Calculated properties

DFT-r2SCAN predicts that Ba₃Ca₄H₁₂BrCl (P6̄) has a density of 3.39 g/cm³, an energy above competing phases of 59 meV/atom and a cohesive energy of 3.07 eV/atom.

DFT-r2SCAN predicts that CaLaAl₂O₅F (Pmma) has a density of 5.21 g/cm³, an energy above competing phases of 59 meV/atom and a cohesive energy of 6.38 eV/atom.

DFT-r2SCAN gives Y₃W₂SbO₁₂ (P2) a density of 6.92 g/cm³, an energy above competing phases of 38 meV/atom and a cohesive energy of 6.52 eV/atom.

DFT-r2SCAN predicts that V₂CSe₂ (P3̄m1) has a density of 5.83 g/cm³, an energy above competing phases of 118 meV/atom, a cohesive energy of 5.14 eV/atom and a states at Fermi level of 0.20 per eV per atom.

r2SCAN+rVV10 gives MgSn₅Si₄Se₁₂ (P312) a density of 4.70 g/cm³, an energy above competing phases of 69 meV/atom and a cohesive energy of 3.70 eV/atom.

DFT-r2SCAN gives K₃Ca₁₂Bi₄Se₃I₃Br₆ (Pm3̄n) a density of 4.13 g/cm³, an energy above competing phases of 75 meV/atom and a cohesive energy of 3.54 eV/atom.

DFT-r2SCAN predicts that CsBe₂ScAl₆V₂O₁₈ (R3̄m) has a density of 3.51 g/cm³, an energy above competing phases of 91 meV/atom and a cohesive energy of 6.17 eV/atom.

DFT-r2SCAN gives LiCuO (I4/mmm) a density of 4.27 g/cm³ and a cohesive energy of 4.07 eV/atom.

DFT-r2SCAN gives Pt₃Cd₇ (Imm2) a density of 10.34 g/cm³, an energy above competing phases of 55 meV/atom, a cohesive energy of 2.74 eV/atom and a states at Fermi level of 0.27 per eV per atom.

r2SCAN+U predicts that MnAs₂O₆ (P3̄1m) has a density of 5.29 g/cm³ and an energy above competing phases of -57 meV/atom.

r2SCAN+rVV10 gives Li₁₆Zn₈Al₁₆Se₃₇S₂ (P1) a density of 3.76 g/cm³, an energy above competing phases of 40 meV/atom and a cohesive energy of 3.73 eV/atom.

DFT-r2SCAN gives MgCr2Pt9 (Cmmm) a density of 17.50 g/cm³, an energy above competing phases of -2 meV/atom, a cohesive energy of 5.42 eV/atom and a states at Fermi level of 1.09 per eV per atom.

DFT-r2SCAN gives CuTh₂N₃ (Immm) a density of 10.70 g/cm³, an energy above competing phases of 110 meV/atom, a cohesive energy of 6.35 eV/atom and a states at Fermi level of 0.17 per eV per atom.

DFT-r2SCAN predicts that NaCdZn2AlSe5 (P212121) has a density of 4.73 g/cm³, an energy above competing phases of 41 meV/atom and a cohesive energy of 3.08 eV/atom.

DFT-r2SCAN predicts that LiAg3O4 (P2/m) has a density of 6.36 g/cm³, an energy above competing phases of 15 meV/atom, a cohesive energy of 3.21 eV/atom and a states at Fermi level of 0.33 per eV per atom.

DFT-r2SCAN predicts that Ag2Ga3AlO6(OH)2 (Pm) has a density of 5.96 g/cm³, an energy above competing phases of 20 meV/atom and a cohesive energy of 4.57 eV/atom.